First-principles data

r2SCAN gives Sb1 Se2 (space group No. 12) a density of 5.35 g/cm³, an energy above competing phases of 0 meV/atom and a cohesive energy of 2.77 eV/atom.

r2SCAN gives N5 O1 Ti6 (space group No. 12) a density of 5.41 g/cm³, an energy above competing phases of 3 meV/atom, a cohesive energy of 6.66 eV/atom and a states at Fermi level of 0.49 per eV per atom.

r2SCAN gives S1 Sc2 Se1 (space group No. 160) a density of 4.38 g/cm³, an energy above competing phases of 39 meV/atom and a states at Fermi level of 0.14 per eV per atom.

r2SCAN predicts that Cu2 Ga2 Se1 Te3 (space group No. 5) has a density of 5.84 g/cm³, an energy above competing phases of 12 meV/atom and a cohesive energy of 3.24 eV/atom.

r2SCAN+rVV10 predicts that S1 Se1 Si1 (space group No. 12) has a density of 2.93 g/cm³, an energy above competing phases of 15 meV/atom and a cohesive energy of 4.15 eV/atom. In the lab, S1 Se1 Si1 (phase not stated) shows a density of 2.63 g/cm³ (orthorhombic, shock-synthesised).

r2SCAN gives Dy2 Fe1 Si2 (space group No. 12) a density of 7.54 g/cm³, an energy above competing phases of 20 meV/atom and a states at Fermi level of 0.41 per eV per atom.

HSE06+D3 predicts that Hg5 S1 Te4 (space group No. 160) has a density of 8.10 g/cm³ and an energy above competing phases of 29 meV/atom.

r2SCAN gives monoclinic HfMo2O8 (space group No. 15) a density of 5.83 g/cm³, an energy above competing phases of -6 meV/atom and a cohesive energy of 6.22 eV/atom.

r2SCAN gives TlLa3O6 (space group Ibca) (no spin) a density of 6.73 g/cm³ and a cohesive energy of 5.99 eV/atom.

r2SCAN gives Ba5IrAu2 (space group C2/c) a density of 6.68 g/cm³, an energy above competing phases of 40 meV/atom, a cohesive energy of 3.49 eV/atom and a states at Fermi level of 0.54 per eV per atom.

r2SCAN predicts that TaNi4Ir (space group F-43m) has a density of 14.07 g/cm³, an energy above competing phases of 13 meV/atom, a cohesive energy of 5.93 eV/atom and a states at Fermi level of 0.62 per eV per atom.

r2SCAN predicts that Co8 Fe4 Ga1 Si3 (space group No. 221) has a density of 7.96 g/cm³, an energy above competing phases of -5 meV/atom, a cohesive energy of 4.97 eV/atom and a states at Fermi level of 0.16 per eV per atom.

r2SCAN predicts that Ti3MoGa2 (space group Cmmm) has a density of 6.73 g/cm³, an energy above competing phases of -28 meV/atom, a cohesive energy of 4.71 eV/atom and a states at Fermi level of 0.29 per eV per atom.

r2SCAN predicts that Hf1 N1 Ta2 (space group No. 129) has a density of 15.23 g/cm³, an energy above competing phases of 54 meV/atom, a cohesive energy of 7.68 eV/atom and a states at Fermi level of 0.58 per eV per atom.

r2SCAN+rVV10 gives Sb (space group No. 217) a density of 4.93 g/cm³, an energy above competing phases of 294 meV/atom and a cohesive energy of 2.50 eV/atom. When Sb (A7, R-3m) is measured, the density is 6.62 g/cm³. When Sb (R-3m) is measured, the cohesive energy is 262.3 kJ/mol (enthalpy of atomization at 298 K).

r2SCAN+U predicts that Mn3 O24 P6 W1 (space group No. 146) has a density of 3.66 g/cm³ and an energy above competing phases of 10 meV/atom.

r2SCAN predicts that Cu1 Mg4 (space group No. 125) has a density of 2.55 g/cm³, an energy above competing phases of 118 meV/atom, a cohesive energy of 2.09 eV/atom and a states at Fermi level of 0.41 per eV per atom.

r2SCAN predicts that B1 Br1 N2 Sr2 (space group No. 166) has a density of 3.75 g/cm³, an energy above competing phases of -43 meV/atom and a cohesive energy of 5.06 eV/atom. In the lab, B1 Br1 N2 Sr2 (trigonal) shows a density of 3.77 g/cm³ (X-ray density).

r2SCAN predicts that Al1 Co2 W1 (space group No. 225) has a density of 10.83 g/cm³, an energy above competing phases of 75 meV/atom, a cohesive energy of 5.45 eV/atom and a states at Fermi level of 0.44 per eV per atom.

r2SCAN predicts that Ga4 In2 O9 (space group No. 165) has a density of 6.80 g/cm³, an energy above competing phases of 51 meV/atom and a cohesive energy of 4.74 eV/atom.

r2SCAN predicts that Be2 C1 (space group No. 225) has a density of 2.47 g/cm³, an energy above competing phases of -289 meV/atom and a cohesive energy of 5.36 eV/atom. In experiments on Be2 C1 (Fm-3m), the density is 2.44 g/cm³ (ceramic, true specific gravity) and the cohesive energy is 5.12 eV per atom (cubic, atomization energy from thermochemical data at 298 K).

r2SCAN+rVV10 gives As1 Ga1 Ge1 (space group No. 44) a density of 5.31 g/cm³, an energy above competing phases of 54 meV/atom and a cohesive energy of 3.62 eV/atom.

r2SCAN+rVV10 gives Ag1 P1 S3 (space group No. 12) a density of 3.72 g/cm³, an energy above competing phases of -1 meV/atom and a cohesive energy of 3.43 eV/atom.

r2SCAN predicts that Fe (space group No. 225) has a density of 7.38 g/cm³, an energy above competing phases of 285 meV/atom, a cohesive energy of 4.38 eV/atom and a states at Fermi level of 0.87 per eV per atom. Measurements on Fe (Im-3m) find a density of 7.86 g/cm³ (pure) and a cohesive energy of 4.2 eV per atom (heat of atomization).

r2SCAN gives C1 Mn3 Nb3 (space group No. 227) (spin-restricted) a density of 8.23 g/cm³, a cohesive energy of 5.33 eV/atom and a states at Fermi level of 1.196 per eV per atom.

r2SCAN+rVV10 predicts that Cu3 Er2 Rb1 Se5 (space group No. 63) has a density of 6.82 g/cm³ and an energy above competing phases of 0 meV/atom.

r2SCAN+rVV10 predicts that Dy1 O3 Rb3 (space group No. 12) has a density of 4.76 g/cm³ and an energy above competing phases of 77 meV/atom.

r2SCAN gives Mg4 Se1 Te3 (space group No. 115) a density of 3.65 g/cm³, an energy above competing phases of 15 meV/atom and a cohesive energy of 3.17 eV/atom.

r2SCAN predicts that cubic perovskite BaMoO3 has a density of 7.01 g/cm³, an energy above competing phases of -24 meV/atom, a cohesive energy of 5.88 eV/atom and a states at Fermi level of 0.31 per eV per atom. When it is measured, the density is 7.08 g/cm³ (cubic perovskite, theoretical density).

r2SCAN gives Sc4PdZn3 (space group Im-3m) a density of 5.47 g/cm³, an energy above competing phases of 0 meV/atom, a cohesive energy of 3.61 eV/atom and a states at Fermi level of 0.70 per eV per atom.

r2SCAN predicts that AlB2-type ThNi2 has a density of 10.68 g/cm³, a cohesive energy of 5.45 eV/atom and a states at Fermi level of 1.08 per eV per atom.

r2SCAN gives Sn1 Sr2 (space group No. 62) a density of 4.25 g/cm³, an energy above competing phases of -65 meV/atom and a cohesive energy of 3.04 eV/atom. In experiments on Sn1 Sr2 (Pnma), the density is 4.29 g/cm³ (NiSiTi type, X-ray diffraction).